First-principles data

With r2SCAN+rVV10 with HSE06 band edges, we obtain for a Fm-3m scandium monosulfide (100) contact to I-42d silica(100) (remark: this method failed a lab check: a barrier's change between two metals on one substrate) an electron Schottky barrier of 3.30 eV and a hole Schottky barrier of 4.53 eV.

Calculations on a Cmcm titanium disilicide (010) contact to R-3c ferric oxide (10-11) with r2SCAN+rVV10 with HSE06 band edges (remark: this method failed a lab check: a barrier's change between two metals on one substrate) yield an electron Schottky barrier of 1.15 eV and a hole Schottky barrier of 2.29 eV.

With r2SCAN+rVV10 with HSE06 band edges, we obtain for Pm-3m CuAu3(100) on P-4m2 CdZnTe2(001) [zincblende (100)] (remark: this method failed a lab check: a barrier's change between two metals on one substrate) an electron Schottky barrier of 0.705 eV and a hole Schottky barrier of 0.824 eV.

With r2SCAN+rVV10 with HSE06 band edges, we obtain for a P6<sub>3</sub>/mmc zirconium(0001) contact to P4<sub>2</sub>/mnm magnesium antimonate (001), lattice match 3 (remark: this method failed a lab check: a barrier's change between two metals on one substrate) an electron Schottky barrier of 0.0772 eV and a hole Schottky barrier of 3.20 eV.

Calculations on a Fm-3m gold(111) contact to Fm-3m thorium dioxide (111) with r2SCAN+rVV10 with HSE06 band edges (remark: this method failed a lab check: a barrier's change between two metals on one substrate) yield an electron Schottky barrier of 3.17 eV and a hole Schottky barrier of 2.86 eV.

Calculations on the cobalt disilicide (111)–1L α-In<sub>2</sub>Se<sub>3</sub> (octahedral indium down) interface with r2SCAN+rVV10 with HSE06 band edges (remark: the sheet didn't stay whole; this method failed a lab check: a barrier's change between two contacts, against spectra) yield an electron Schottky barrier of -0.385 eV and a hole Schottky barrier of 1.92 eV.

With r2SCAN+rVV10 with HSE06 band edges, we obtain for a Fd-3m iron(II,III) oxide (100) contact to I4<sub>1</sub>/amd thorium tetrachloride (001) (remark: this method failed a lab check: a barrier's change between two metals on one substrate) an electron Schottky barrier of 0.914 eV and a hole Schottky barrier of 4.16 eV.

With r2SCAN+rVV10 with HSE06 band edges, we obtain for a Pm-3m Cu<sub>3</sub>Au(100) contact to Fm-3m magnesium oxide (100) (remark: this method failed a lab check: a barrier's change between two metals on one substrate) an electron Schottky barrier of 2.96 eV and a hole Schottky barrier of 3.73 eV.

With r2SCAN+rVV10 with HSE06 band edges, we obtain for a Fm-3m silver(110) contact to P-4m2 InGaP<sub>2</sub>(112) [zincblende (110)], lattice match 2 (remark: this method failed a lab check: a barrier's change between two metals on one substrate) an electron Schottky barrier of 0.950 eV and a hole Schottky barrier of 0.831 eV.

With r2SCAN+rVV10 with HSE06 band edges, we obtain for a P6<sub>3</sub>/mmc magnesium(0001) contact to R-3m Sr<sub>3</sub>P<sub>2</sub>O<sub>8</sub>(0001) (remark: this method failed a lab check: a barrier's change between two metals on one substrate) an electron Schottky barrier of 3.19 eV and a hole Schottky barrier of 4.35 eV.

Calculations on Pnnm Pd2B(010) on Pbcm PbO(100) with r2SCAN+rVV10 with HSE06 band edges (remark: this method failed a lab check: a barrier's change between two metals on one substrate) yield an electron Schottky barrier of 1.03 eV and a hole Schottky barrier of 1.87 eV.

Calculations on a Fm-3m copper(110) contact to R-3m KTbS<sub>2</sub>(10-14), lattice match 2 with r2SCAN+rVV10 with HSE06 band edges (remark: this method failed a lab check: a barrier's change between two metals on one substrate; 4f levels left out) yield an electron Schottky barrier of 0.721 eV and a hole Schottky barrier of 2.42 eV.

Calculations on a P6<sub>3</sub>/mmc neodymium(0001) contact to P-3m1 hafnium disulfide (0001) with r2SCAN+rVV10 with HSE06 band edges (remark: this method failed a lab check: a barrier's change between two metals on one substrate; 4f levels left out) yield an electron Schottky barrier of 0.202 eV and a hole Schottky barrier of 1.64 eV.

Calculations on amorphous Ca2Sc2O5 on 4H-SiC with r2SCAN with hybrid band edges (remark: a learned potential made the glass; this method failed a lab check: barrier for electrons) yield a ΔE<sub>c</sub> (Ca<sub>2</sub>Sc<sub>2</sub>O<sub>5</sub> relative to 4H-SiC) of 0.270 eV.

With r2SCAN with HSE06 band edges, we obtain for lanthanum on a SiGe(110) substrate an electron Schottky barrier of 0.754 eV and a hole Schottky barrier of 0.280 eV.

With r2SCAN+rVV10 with HSE06 band edges, we obtain for an I4/mcm copper dialuminide (110) contact to F-43m titanium cobalt antimonide (110) (remark: this method failed a lab check: a barrier's change between two metals on one substrate) an electron Schottky barrier of 0.499 eV and a hole Schottky barrier of 0.901 eV.

Calculations on AgMg(110)/wurtzite-structured beryllium oxide (10−10) with r2SCAN+rVV10 with HSE06 band edges yield an electron Schottky barrier of 4.49 eV.

With r2SCAN+rVV10 with HSE06 band edges, we obtain for rhodium(001)/hafnium oxide (111) (baddeleyite type) an electron Schottky barrier of 2.34 eV.

With r2SCAN+rVV10 with HSE06 band edges, we obtain for a Fm-3m lanthanum monoselenide (100) contact to P-3m1 SrMg<sub>2</sub>N<sub>2</sub>(10-11), lattice match 2 (remark: this method failed a lab check: a barrier's change between two metals on one substrate) an electron Schottky barrier of 0.994 eV and a hole Schottky barrier of 1.95 eV.

Calculations on an Im-3m molybdenum(110) contact to P-62m sodium peroxide (10-10) with r2SCAN+rVV10 with HSE06 band edges (remark: this method failed a lab check: a barrier's change between two metals on one substrate) yield an electron Schottky barrier of 2.09 eV and a hole Schottky barrier of 1.89 eV.

Calculations on a R-3m bismuth(0001) contact to C2/c CaGa<sub>4</sub>O<sub>7</sub>(20-1) with r2SCAN+rVV10 with HSE06 band edges (remark: this method failed a lab check: a barrier's change between two metals on one substrate) yield an electron Schottky barrier of 1.54 eV and a hole Schottky barrier of 2.95 eV.

With r2SCAN+rVV10 with HSE06 band edges, we obtain for I41/amd YSi2(001) on I-42d ZnGeP2(110), fit 2 (remark: this method failed a lab check: a barrier's change between two metals on one substrate) an electron Schottky barrier of 0.997 eV and a hole Schottky barrier of 0.871 eV.

Calculations on the titanium nitride (110)–1L tungsten diselenide interface with r2SCAN+rVV10 with HSE06 band edges (remark: this method failed a lab check: a barrier's change between two contacts, against spectra) yield an electron Schottky barrier of 0.429 eV and a hole Schottky barrier of 1.32 eV.

Calculations on a Pnma IrGe(011) contact to Pnma yttrium chromite (001) with r2SCAN+rVV10 with HSE06 band edges (remark: this method failed a lab check: a barrier's change between two metals on one substrate) yield an electron Schottky barrier of 1.97 eV and a hole Schottky barrier of 2.47 eV.

With r2SCAN+rVV10 with HSE06 band edges, we obtain for a P6<sub>3</sub>/mmc Nb<sub>2</sub>AlC(0001) contact to P-3m1 Ge<sub>2</sub>As<sub>2</sub>Te<sub>5</sub>(0001) (remark: this method failed a lab check: a barrier's change between two metals on one substrate) an electron Schottky barrier of 0.0504 eV and a hole Schottky barrier of 0.401 eV.

With r2SCAN+rVV10 with HSE06 band edges, we obtain for a P4/mbm V<sub>3</sub>B<sub>2</sub>(100) contact to Pm-3m strontium titanate (110) (remark: this method failed a lab check: a barrier's change between two metals on one substrate) an electron Schottky barrier of 0.0440 eV and a hole Schottky barrier of 3.29 eV.

Calculations on a P4/mmm titanium aluminide (101) contact to I4<sub>1</sub>22 cadmium diarsenide (110) with r2SCAN+rVV10 with HSE06 band edges (remark: this method failed a lab check: a barrier's change between two metals on one substrate) yield an electron Schottky barrier of 0.0815 eV and a hole Schottky barrier of 0.828 eV.

Calculations on a Fm-3m terbium monotelluride (100) contact to I-42d silver gallium selenide (101) with r2SCAN+rVV10 with HSE06 band edges (remark: this method failed a lab check: a barrier's change between two metals on one substrate; 4f levels left out) yield an electron Schottky barrier of -0.0697 eV and a hole Schottky barrier of 1.46 eV.

Calculations on a P-6m2 tantalum nitride (10-10) contact to Fd-3m zinc ferrite (100) with r2SCAN+rVV10 with HSE06 band edges (remark: this method failed a lab check: a barrier's change between two metals on one substrate) yield an electron Schottky barrier of 0.924 eV and a hole Schottky barrier of 1.96 eV.

With r2SCAN+rVV10 with HSE06 band edges, we obtain for the silver(100)–1L zirconium disulfide interface (remark: this method failed a lab check: a barrier's change between two contacts, against spectra) an electron Schottky barrier of 0.304 eV and a hole Schottky barrier of 1.68 eV.

With r2SCAN+rVV10 with HSE06 band edges, we obtain for a P6/mmm SrAg<sub>5</sub>(10-10) contact to C2/m alumina(100) (remark: this method failed a lab check: a barrier's change between two metals on one substrate) an electron Schottky barrier of 1.72 eV and a hole Schottky barrier of 4.92 eV.

With r2SCAN+rVV10 with HSE06 band edges, we obtain for sodium(110)/rhombohedral oxyfluoride-structured yttrium oxyfluoride (0001) an electron Schottky barrier of 1.42 eV.